Crystal	Symmetry	Functional	V/N [Å³/atom]
trigonal Zr3IrCo2	No. 164	SevenNet-0 (machine-learned potential)	17
orthorhombic CdSnSeTe	No. 38	r2SCAN+rVV10	28
rhombohedral ScB6As7	No. 146	HSE	15
orthorhombic InAu2Sb3	No. 44	r²SCAN	28
Nb2WRu4Co	C2/m	vdW-DF3-opt1	14
PtFe6Ni7	P4/mmm	PET-OMat-S (machine-learned potential)	12
cubic NbW2	No. 227	r²SCAN	17
monoclinic Ca6SSe3Te2	No. 12	r²SCAN	28